Crystal; Case; Functional; Remark; Result
CH3CH2OH(ads) → CH3CH2O(ads) + H(ads) on Ru(0001) with 1.3 nm⁻² of preadsorbed 1,5-cyclooctadiene; 1.59 nm² cell, cod: 1,5-cyclooctadiene; RPBE//rev-vdW-DF2; "it binds differently on the clean surface; the clean surface's cell may differ in width"; energy of the transition state less that on the clean surface, both relative to the gas 0.06 eV
amorphous In-Ga oxide (In:Ga = 1:2); "O atom (bonded to 1 In and 3 Ga; to 1 In and 2 Ga without the defect; 2.34 Å from the defect) at an O vacancy (charge +2; the missing O was bonded to 3 Ga; nearest metals Ga at 2.0 Å, Ga at 2.1 Å, Ga at 2.2 Å, In at 3.2 Å and Ga at 3.7 Å)"; HSE06 on r2SCAN geometries; "such values missed their lab check; a learned potential made the glass; includes a lasting rearrangement of the glass"; quadrupole coupling C_Q of ¹⁷O 4.21 MHz
the gas-phase addition CrO2Cl2 + NH3 → Cr(NH2O)(OH)Cl2; -; PBE0-D3(BJ)//ωB97X-D3(BJ); "not checked against measurements; part of the path wasn't followed, so the barrier may be higher"; transition-state enthalpy at 298 K (relative to the separated reactants, triplet path, step 1 of 2) 81.8 kJ/mol
clean (11-20) face of InN; "reaction N2H4(g) → NH2* + NH2* (dissociative adsorption; NH2 goes to the N atom and NH2 to the In atom) at two bonded surface atoms (bare In and bare N), 1.40 nm² cell"; r2SCAN+rVV10; "this method missed its lab check on barriers; a higher saddle may lie on the way"; "activation barrier (from the adsorbed state) 3.43 eV; transition-state energy (relative to the separated reactants) 1.37 eV; reverse barrier 3.06 eV"
amorphous indium gallium zinc oxide with an atomic ratio of In:Ga:Zn = 5:1:6; "Zn atom (bonded to 4 O; 3.58 Å from the defect) at an O vacancy (charge +2; the missing O was bonded to 2 In and 2 Zn; nearest metals Zn at 2.1 Å, In at 2.2 Å, In at 2.6 Å, Zn at 2.8 Å and Zn at 3.1 Å)"; DFT-r2SCAN; "not checked against measurements; a learned potential made the glass; without the cell's charged background, about 0.2 eV higher per unit of positive charge; with the core hole its sign may differ"; "initial-state Zn 1s binding-energy shift (relative to its element's mean in the defect-free film) -0.46 eV; initial-state Zn 1s binding-energy shift (relative to the same atom without the defect) 0.02 eV"
transition state of the gas-phase ligand exchange VOCl3 + Al(N(CH3)2)3 → VO(N(CH3)2)Cl2 + Al(N(CH3)2)2Cl; singlet path, step 1 of 2; ωB97X-D3(BJ); -; "Al-Cl distance (bond that the reaction forms) 3.06 Å; Al-Cl Mayer bond order (bond that the reaction forms) 0.09"
SiO2(101) (α-cristobalite, single SiOH: 4.9 nm⁻²); "C atom (in C6H19AlHfN3O2; bonded to 3 H and N; one of 6 alike) of the adsorbed product of the step Al-O-H* + Hf(NMe2)4 → Al-O-Hf(NMe2)3* + HNMe2 (earlier: AlMe3 monomer binds at O-H and loses Me as CH4, then H2O replaces the grafted group's Me with OH, releasing CH4 (twice)), coverage 0.61 per nm²"; r2SCAN ΔSCF on r2SCAN+rVV10 geometries; "not checked against measurements; the product may have lower forms"; "core-level C 1s binding-energy shift (relative to C bonded to 3 H and N in gaseous Hf(NMe2)4, a mean over 8 such atoms) -0.04 eV; initial-state part of the C 1s shift (relative to C bonded to 3 H and N in gaseous Hf(NMe2)4, a mean over 8 such atoms) 0.52 eV; final-state (screening) part of the C 1s shift (relative to C bonded to 3 H and N in gaseous Hf(NMe2)4, a mean over 8 such atoms) -0.56 eV"
surface dissociation step CH2CHCH2* + * → CH2CHCH* + H* on Co/Si-terminated CoSi2(110); -; rev-vdW-DF2; -; "C-H distance in the transition state (breaking bond) 1.18 Å; magnitude of the transition state's imaginary frequency (rigid slab) 256 cm-1; net Bader charge on the adsorbate in the transition state -1.28 e; zero-point correction to the forward barrier -0.09 eV"